When the reaction SiHF2* → SiHF* + F* on Si-terminated PtSi(011) (axes b < a < c) is calculated with harmonic transition-state theory on optB88-vdW//rev-vdW-DF2 (remark: the same calculation in rev-vdW-DF2 missed its lab check on barriers), the base-10 logarithm of the forward reaction rate constant in s⁻¹ at 200 °C is 5.8, the base-10 logarithm of the forward reaction rate constant in s⁻¹ at 300 °C is 6.9, the base-10 logarithm of the forward reaction rate constant in s⁻¹ at 400 °C is 7.7 and the 300 °C reverse rate constant per site at unit coverages, log10(k/s⁻¹) is 6.0.

When the reaction Ti(NH)F2* → TiF2* + NH* on N/Ti-terminated TiN(100) is calculated with harmonic transition-state theory on r²SCAN+rVV10//rev-vdW-DF2 (remark: the same calculation in rev-vdW-DF2 missed its lab check on barriers; the barrier may be too low, as DFT didn't follow the whole path), the base-10 logarithm of the forward reaction rate constant in s⁻¹ at 200 °C is -13.9, the base-10 logarithm of the forward reaction rate constant in s⁻¹ at 300 °C is -9.4, the base-10 logarithm of the forward reaction rate constant in s⁻¹ at 400 °C is -6.2 and the 300 °C reverse rate constant per site at unit coverages, log10(k/s⁻¹) is 5.5.

We ran harmonic transition-state theory on r²SCAN+rVV10//rev-vdW-DF2 on the elementary step Al(CH3)2Cl* + * → Al(CH3)2* + Cl* on θ-CuAl2(001) with Al termination (remark: the same calculation in rev-vdW-DF2 missed its lab check on barriers) and found that its base-10 logarithm of the forward reaction rate constant in s⁻¹ at 200 °C is 7.0, its base-10 logarithm of the forward reaction rate constant in s⁻¹ at 300 °C is 8.0, its base-10 logarithm of the forward reaction rate constant in s⁻¹ at 400 °C is 8.6, its 300 °C reverse rate constant per site at unit coverages, log10(k/s⁻¹) is 11.1 and its log10 of the reactive uptake coefficient per gas-surface collision at T = 300 °C is 0.0.

We ran harmonic transition-state theory on RPBE//rev-vdW-DF2 on the reaction Ti(C6H6)* → Ti* + C6H6* on Al-terminated Al3Ti(110) (remark: the saddle has no imaginary mode on a rigid slab) and found that its base-10 logarithm of the forward reaction rate constant in s⁻¹ at 200 °C is -7.9, its base-10 logarithm of the forward reaction rate constant in s⁻¹ at 300 °C is -4.1, its base-10 logarithm of the forward reaction rate constant in s⁻¹ at 400 °C is -1.4 and its 300 °C reverse rate constant per site at unit coverages, log10(k/s⁻¹) is 9.1.